NbPdSi (Pnma, no. 62); HSE12; density of states within about 0.4 eV of the Fermi energy 0.377 states/eV per atom
ZrMoN (P4/nmm); SCAN+rVV10; density of states within about 0.2 eV of the Fermi energy 0.389 states/eV per atom
Ti5Pd (Cmmm); EAM (force field); incompressibility 126 GPa
Pd5Sn (C2/m), (100) surface, 16.5 Å film; HSE06; density of states within about 0.2 eV of the Fermi energy 0.337 states/eV per atom
CdAl4SbAsP2Se (Pm, no. 6); PBEsol; theoretical E_gap 0.68 eV
CuIn5S4Se4 (P-42m, no. 111), neutral Se-on-In antisite (next to 4 Se), 28-atom host supercell, chemical potentials taken from the elemental phases; MACE-MPA-0 (machine-learned potential); formation energy 2.54 eV
YPtGa4(110) surface (Cmcm, no. 63), 4.1 Å thick film; HSE06; theoretical E_gap 0.00 eV
Fe3Pd3PtNi2 (Cm); PBEsol; magnetic moment per atom 1.26 μB per atom
Sc3InO6 (R-3, no. 148), Y atom occupying a Sc lattice site (site 1 of 2), sublattice concentration 1/12; HSE06; theoretical maximum bandgap in the neighbourhood of the Fermi energy 5.973 eV; theoretical HOMO-LUMO gap 5.973 eV
Fe (Fm-3m), (001) surface, 3.4 Å film; PBEsol (remark: doubtful); highest spin moment of any atom 2.627 μ_B
MoP2 (Cmc21), As substituting for Mo, 8.33% As; N12; density of states within about 0.4 eV of the Fermi energy 0.230 states/eV per atom
CsCuAs(010) surface (C2/m, no. 12), 4.1 Å thick film; HSE06; theoretical E_gap 0.43 eV
YAgPd6O8 (Pm-3, no. 200), neutral native Pd interstitial, 32-atom host supercell, chemical potentials taken from the elemental phases; PET-OMat-S (machine-learned potential); formation energy 2.71 eV
AgH4WNS4 (I-4, no. 82); mBJ; strong-absorption edge at α = 10 × 10⁴ cm⁻¹ 2.286 eV; reflectance (589 nm) 25.13 %; optical constant n at 589 nm 3.010; extinction coefficient at 589 nm 0.029; optical constant n at 193 nm 1.803; extinction coefficient at 193 nm 1.146
In2GaP2Sb (Cm), (010) surface, 8.4 Å film; PBEsol; IP 4.94 eV
HfS2Cl2, Te atom occupying a Cl lattice site in a sheet, sublattice concentration 1/12; HSE03 (remark: doubtful); CBM depth below vacuum 5.11 eV
InCr4CoSe8 (I-4m2); r²SCAN; density of states within about 0.4 eV of the Fermi energy 0.285 states/eV per atom; spin polarization ratio near the Fermi energy 88.79 %; highest spin moment of any atom 3.164 μ_B
CoCuIn2 (P4/mmm, no. 123), Au atom occupying a Cu lattice site, sublattice concentration 1/8; r²SCAN; lattice constant a 3.216 Å; cell parameter along the c axis 6.220 Å; doped-site bond distance d_avg, averaged over the 14 nearest neighbours 2.993 Å; change in cell volume per atom 1.505 %
Rb2InBiBr5Cl (P1, no. 1); HLE16; effective mass of electrons 0.66 m0
NiAu2CuSn2 (Immm), (100) surface, 7.9 Å film; r2SCAN+rVV10 (remark: doubtful: it includes the strain energy of another functional's geometry); γ_surf 1.15 J/m2
SrPt2CuGa (I-4m2, no. 119), Pd atom occupying a Cu lattice site, sublattice concentration 1/5; HSE06; substitution energy -0.13 eV
LaCoIrGe2(100) surface (I-4m2, no. 119), 6.1 Å thick film; GAM (remark: doubtful: it includes the strain energy of another functional's geometry); γ_surf 1.27 J/m2
ZrTiSi2O8 (I-4m2, no. 119); PBEsol; volume 10.3 Å^3/atom
BaSr2RhO5(010) surface (Immm, no. 71), 5.9 Å thick film; r2SCAN+D3(BJ)-ATM; theoretical E_gap 0.00 eV
HfTe(11-20) surface (P-6m2, no. 187), 5.5 Å thick film; LDA; density of states within about 0.2 eV of the Fermi energy 0.751 states/eV per atom
Ba2Hf2ZrO8 (C2/m); r²SCAN; polycrystalline shear modulus in the Voigt-Reuss-Hill approximation 42.26 GPa; modulus of elasticity (Hill average) 112.7 GPa; ΔH_mix relative to Ba2Hf3O8 (C2/m) and Ba2Zr3O8 (C2/m) 4.560 meV per atom; ν (Hill average) 0.333; isotropic aggregate VP 5.054 km s⁻¹; transverse elastic wave velocity in the polycrystal 2.527 km s⁻¹
MnCo4Ni8(100) surface (C2/m, no. 12), 7.8 Å thick film; HSE06 (remark: doubtful: it includes the strain energy of another functional's geometry); γ_surf 1.89 J/m2
SrPd4Ag (F-43m, no. 216), neutral Pd vacancy, 24-atom host supercell, chemical potentials taken from the elemental phases; OFR2; formation energy 1.46 eV
AlIn2GaTeSeS2 (Pm); AM05; formation energy per atom -0.45 eV/atom
S (P32), Pt substituting for S (site 1 of 2), 1 in 27; r2SCAN+D3(BJ); cell parameter along the c axis 4.344 Å; doped-site bond distance d_avg, averaged over the 2 nearest neighbours 2.311 Å; change in cell volume per atom -2.448 %
LaScRhSi2(100) surface (I-4m2, no. 119), 6.2 Å thick film; HISS (remark: doubtful: it includes the strain energy of another functional's geometry); γ_surf 1.74 J/m2
Nb2SSe3 (P-6m2, no. 187), Ta atom occupying a Nb lattice site (site 1 of 3), sublattice concentration 1/12; GAM (remark: doubtful: it includes the strain energy of another functional's geometry); substitution energy 0.07 eV